## YPb2TaO6 (Pmm2)
MACE-MPA-0 (machine-learned potential) results
min. optical phonon freq. at Γ (imag. as negative): -76.96 1/cm

## CdAl2 (P-3m1)
PET-OMat-S (machine-learned potential) results
min. optical phonon freq. at Γ (imag. as negative): 46.89 1/cm